First-principles data

At the r2SCAN+rVV10 level, a freestanding (100)-oriented ZrO2 thin film 6 cation layers thick, cut from the ferroelectric orthorhombic Pca2_1 phase (polar axis c, 1×2 cell, bare, doped with 2 Sm for Zr and 1 O vacancy per 51 Å² cell, dopants in the outermost cation layer) (remark: this method missed its lab check; the doped film is only metastable; the doped film is only metastable with the dopants in the middle; includes a rearrangement of a face with the dopants in the middle) shows a segregation energy from the film's middle (negative if favorable) of -0.713 eV per Sm.